Formula, Space group, Theory, Remark, CBM effective mass [m₀]
BeCuAgSiS4, I-4, DFT (LDA), doubtful, 0.48